With LAK on r²SCAN geometries, we obtain for an In atom (neighbours O at 2.09, 2.11, 2.11 and 2.14 Å; H at 1.99 Å; nearest metal In at 3.14 Å; 1.99 Å from the defect) at an O vacancy holding one H (charge 0; as H on metal; the missing O was bonded to 1 In and 2 Ga; nearest metals In at 2.1 Å, Ga at 2.1 Å, Ga at 2.2 Å, Ga at 3.1 Å and In at 3.4 Å) in amorphous In-Ga-O with In:Ga = 1:1 (remark: a learned potential made the glass; this form is never the stable one in HSE06) a local s spin magnetization inside the PAW sphere of 0.002 electrons, a spin-up minus spin-down p occupancy of the atom's PAW sphere of 0.002 electrons and a d spin density integrated over the atom's PAW sphere of 0.003 electrons.
Calculations on a vacancy of Al in θ-Al2O3 (space group C2/m) (on the Al site with 4 O neighbours at a mean 1.77 Å, net spin 1 μB at charge -2 and 0 μB at charge -3) with DD-r²SCAN (remark: an unsure charge correction) yield an ε(-2/-3) − Ev of 3.69 eV and an Ec − ε(-2/-3) of 4.96 eV.
With HSE06 ΔSCF on r²SCAN geometries, we obtain for a Ga atom (neighbours O at 1.83, 1.84, 1.88 and 1.95 Å; nearest metal Zn at 3.08 Å; 2.71 Å from the defect) at an O vacancy (charge +2; the missing O was bonded to 2 Ga and 1 Zn; nearest metals Ga at 1.9 Å, Zn at 2.0 Å, Ga at 2.7 Å, Ga at 3.3 Å and Zn at 3.4 Å) in amorphous Ga-Zn-O with Ga:Zn = 1:1 (remark: not checked against measurements; a learned potential made the glass; without the cell's charged background, about 0.2 eV higher per unit of positive charge) a Ga 2p BE shift vs. mean Ga BE of the defect-free film of 0.79 eV.
Calculations on wurtzite AlN co-doped with In (8.33% of cation sites) and Gd (8.33% of cation sites) (σ = 0, monodomain, single SQS configuration, Al₄₀In₄Gd₄N₄₈) with r²SCAN+rVV10 (remark: not checked against measurements) yield a piezoelectric tensor element e33 of 1.48 C m⁻², a piezoelectric tensor element e31 of -0.60 C m⁻², a piezoelectric tensor element e15 of -0.38 C m⁻² and an e31,f piezoelectric coefficient of a substrate-clamped film of -1.10 C m⁻².
Calculations on the reaction SiHCl3* → SiHCl2* + Cl* on Si-terminated PtSi(011) (axes b < a < c) precovered with 6.3 Cl per nm² (1.58 nm² surface supercell) with harmonic transition-state theory on rev-vdW-DF2 (remark: this method missed its lab check on clean surfaces' barriers; the barrier may be too high, as the path starts above the reactants' lowest state; the surface itself rearranges) yield a log10 of the rate constant of the forward reaction in s⁻¹ at 200 °C of -12.7, a log10 of the rate constant of the forward reaction in s⁻¹ at 300 °C of -8.4, a log10 of the rate constant of the forward reaction in s⁻¹ at 400 °C of -5.5 and a decadic logarithm of the reactive sticking coefficient at 300 °C in the absence of blocking by the layer of -22.1.
Calculations on the gas-phase reaction Ru(C2H5)Cp(CO)2 + Si(OH)(OSiH3)3 → Ru(C2H5)(OH)(CO)2 + Si(OSiH3)3(cyclo[CHCHCHCHCH]) (second reactant: a molecular model of a lone silanol; surface modeled: silica) with ωB97M-V//ωB97X-D3(BJ) (remark: not checked against measurements; another of the model's groups binds in the highest saddle, which may lie too low) yield an enthalpy change at 298 K from the separated reactants to the singlet activated complex of step 1 of 2 of 157.0 kJ/mol.
With r²SCAN+rVV10//rev-vdW-DF2, we obtain for the reaction MeCpH* → (MeCp)* + H* on Si-terminated ZrSi2(021) (axes c < a < b) (MeCpH: 1-methylcyclopentadiene) (remark: the same calculation in rev-vdW-DF2 missed its lab check) an Ea from the adsorbed reactant of 0.85 eV and an ETS − E(gas-phase reactant) of -0.86 eV.
With TASK on r²SCAN+rVV10 geometries, we obtain for a polar Pca2_1 HfO₂(001) slab between the (110) faces of two tungsten electrodes shorted together (8 cation planes thick, bcc W strained to fit the film, abrupt single-domain model, polarization counted from cubic fluorite, with 1/2 H added for each outermost cation at its top interface, polarized away from the top interface) (remark: the same calculation in HSE06 missed its lab check) an electron injection barrier at the electrode from which the polarization points away of 2.52 eV, an electron barrier height for polarization directed toward the interface of 2.85 eV, a hole Schottky barrier height with polarization pointing away from the interface of 3.33 eV and a hole Schottky barrier height with polarization pointing toward the interface of 3.00 eV.
Calculations on iodine trapped by the titanium vacancy in titanium monosilicide (TiSi) (space group Pnma) (I surrounded by 6 Si and 4 Ti, with matrix Si pushed off the lattice sites) with r²SCAN+rVV10 on rescaled r²SCAN geometries (remark: not checked against measurements; the lowest interstitial has a host atom off its site, which may take a high barrier to reach; in the undisturbed crystal it would dissolve less, bind to vacancies much more strongly and perhaps move faster; the small cell strains the interstitial, raising its energy) yield a binding energy Eb between the vacancy and the I interstitial (zero-point vibrations omitted, positive if binding is favourable) of 5.49 eV and a trapping energy of interstitial iodine at the vacancy (positive if trapping is favourable, including r2SCAN zero-point energy) of 5.49 eV.
Calculations on a C atom (in a molecule with no bond to the surface; bonded to 3 H and O; one of 3 alike) of intact adsorbed Si(nPr)(OMe)3 on (0001) surface of β-Si₃N₄ with NH₂ and NH coverages of 6.0 and 6.0 nm⁻² (adsorbed at a surface density of 0.67 × 10¹⁴ per cm²) with PBEsol ΔSCF on r²SCAN+rVV10 geometries (remark: not checked against measurements) yield a core-level C 1s binding-energy shift (relative to C bonded to 3 H and O in gaseous Si(nPr)(OMe)3, a mean over 3 such atoms) of -0.80 eV.
With harmonic transition-state theory on r²SCAN+rVV10//rev-vdW-DF2, we obtain for the surface dissociation step CHCHC(CC)CC* + * → CCHC(CC)CC* + H* on Al/Ru-terminated RuAl(110) (remark: the same calculation in rev-vdW-DF2 missed its lab check on barriers; the slab's lower magnetic state isn't used) a log10 of the rate constant of the forward reaction in s⁻¹ at 200 °C of 9.8, a log10 of the rate constant of the forward reaction in s⁻¹ at 300 °C of 10.5, a log10 of the rate constant of the forward reaction in s⁻¹ at 400 °C of 11.0 and a log10 of the reverse rate constant in s⁻¹ at 300 °C, per site at unit coverages of 6.4.
Calculations on a Zn atom (bonded to 5 O; 2.77 Å from the defect) at interstitial H (charge -1; as a hydroxyl; nearest metals Zn at 2.5 Å, Ga at 2.5 Å, Zn at 2.6 Å, Ga at 2.7 Å and Zn at 2.8 Å) in a-InGaZnO (In:Ga:Zn = 1:1:2) with r²SCAN (remark: not checked against measurements; a learned potential made the glass; metals trap two of the electrons, and in HSE06 such forms are almost never as stable as charge +1; includes a lasting rearrangement of the glass; without the cell's charged background, about 0.2 eV higher per unit of positive charge; with the core hole its sign may differ) yield an initial-state Zn 1s core-level binding energy shift relative to the Zn average in the defect-free film of -0.48 eV and a Zn 1s binding energy shift without final-state effects, relative to the same atom in the absence of the defect of -0.23 eV.
Calculations on an N atom (in C6H17N3Zr; bonded to 2 C and Zr; N-C 1.35 to 1.46 Å, N-Zr 2.10 Å) of the adsorbed product of the step O-Zr(NMe2)3* + H → O-Zr(NMe2)2(NMeCH2)* + H2 (earlier: Zr(NMe2)4 binds at O-H and loses NMe2 as HNMe2) on SiO₂(101) (α-cristobalite, single SiOH: 4.9 nm⁻²) (adsorbed at a surface density of 0.61 × 10¹⁴ per cm²) with r²SCAN ΔSCF on r²SCAN+rVV10 geometries (remark: its lab check passed, but had no case like this; the product may have lower forms) yield a N 1s core-level binding energy (CLBE, from the surface's pre-adsorption vacuum level, aligned to one measured peak) of 403.42 eV.
Calculations on gaseous W(OMe)4 (name: tetramethoxotungsten) with binary-encounter-Bethe (BEB) theory on G0W0 levels//ωB97X-D3(BJ) (remark: not checked against measurements) yield a total ionisation cross section σ_ion for 8 eV electrons of 0.415 Å², a total ionisation cross section σ_ion for 10 eV electrons of 1.03 Å², a total ionisation cross section σ_ion for 12 eV electrons of 2.15 Å², a total ionisation cross section σ_ion for 15 eV electrons of 4.59 Å², a total ionisation cross section σ_ion for 20 eV electrons of 9.90 Å² and a total ionisation cross section σ_ion for 30 eV electrons of 17.6 Å².
Calculations on Hf₀.₅Zr₀.₅O₂ in the tetragonal P42/nmc phase with 3.12% lanthanum and 3.12% phosphorus substitution on the cation sublattice (fully relaxed, single Hf₁₅Zr₁₅LaPO₆₄ SQS) with r²SCAN+rVV10 (remark: this method missed its lab check; the tetragonal cell is distorted, and is tetragonal only on average; linear only in small fields) yield a mean static dielectric constant at fixed strain of 42.5, a smallest eigenvalue of the static εr tensor at zero strain change of 22.1, an intermediate principal static dielectric constant at constant strain of 47.7 and a highest principal static k value at fixed strain of 57.5.
With DD-PBE0, we obtain for the nitrogen-on-oxygen substitutional defect in InGaZnO₄ (amorphous, 270 K/ps cooling) (local environment of the original O: Ga–O 1.87 and 1.92 Å, In–O 2.18 Å, Zn–O 2.22 Å) (remark: a learned potential made the glass; not checked against measurements, and a related check on crystals missed; a single hole may be bound too weakly; one site in one model; may include the glass's own relaxation; includes a lasting rearrangement of the glass) an Ec − ε(+1/0) of 1.01 eV and an ε(+1/0) − Ev of 2.27 eV.
With rev-vdW-DF2, we obtain for Ir(CH2CHCH2)3 adsorbed on Ir(111) precovered with 1.9 CH2CHCH2 per nm² (1.61 nm² cell) a net charge of the adsorbed species by Bader analysis of 0.00 e, a work function change upon adsorption, ΔΦ of -0.70 eV and a highest adsorbate normal-mode frequency (harmonic approximation) of 3122 cm-1.
With PBEsol on r²SCAN geometries, we obtain for interstitial In in a-SiCN:H with 21 at.% H (EF = (E_VBM + E_CBM)/2) (remark: not checked against measurements; the glass is a bond-switching model; the cell was lower at charge 0, which isn't counted; the guest binds to a flaw of the glass in some cells) a preferred charge state of 1 e.
Calculations on an N vacancy near the interface of pseudomorphic Al0.5Ga0.5N on GaN(0001) (6.1 Å into the GaN from interface 2, the N face, (000-1), of GaN against Al0.5Ga0.5N, at a site bonded to 4 Ga) with HSE06 (remark: one site in one model; this method missed its lab check) yield an offset ΔQ of the potential energy minima in the configuration coordinate diagram, +3/+1 of 7.6 amu^½ Å.
With HISS, we obtain for an unsaturated As bond with As, Ga and In back-bonds, one each, near the interface of Al₂O₃ on As-terminated In₀.₅Ga₀.₅As(001) (1.4 Å into the In0.5Ga0.5As from interface 2, the lower As-terminated (001) face of In0.5Ga0.5As against Al2O3, total charge 0, reaction: As-H + H′2 → As-H′ + HH′) (remark: one path at one site in one model; an end point may not be fully relaxed; more than one step, with one saddle converged; not checked against measurements) a reverse activation energy of 1.04 eV.
With r²SCAN+rVV10//rev-vdW-DF2, we obtain for AlH(CH₃)₂* → AlH(CH₃)* + CH₃* on Cp-precovered (2.4 nm⁻²) Al/Ni-terminated NiAl(110) (1.64 nm² surface supercell) (remark: the same calculation in rev-vdW-DF2 missed its lab check on clean surfaces' barriers; the search may have missed a lower arrangement of the layer; any barrier to entering the layer is left out) an ETS − E(gas-phase reactant) of -1.41 eV.
Calculations on Re on Ga's site in GaAlSb2 (space group P-4m2) (an ordered alloy) with HSE06 yield a nearest-neighbour Re–Sb distance, charge state +1 of 2.59 Å, a displacement of Re from the lattice site in charge state +1 of 0.03 Å, a nearest-neighbour Re–Sb distance, charge state 0 of 2.57 Å and a displacement of Re from the lattice site in charge state 0 of 0.00 Å.
With ωB97X-D3(BJ), we obtain for gaseous TaH4I a magnitude of the dipole moment of 1.76 D.
With r²SCAN+rVV10 on r²SCAN geometries, we obtain for interstitial Co in a-SiCN:H with 21 at.% H (mean over the most stable site of each cell) (remark: not checked against measurements; the glass is a bond-switching model; the guest binds to a flaw of the glass in some cells; inside a band) an ε(+3/+2) − Ev of -0.48 eV.